Simulation summary

- CuCa2N2 (space group C2/m): DFT (PBEsol) lowest optical phonon at the zone centre (negative if imaginary) 116.3 cm⁻¹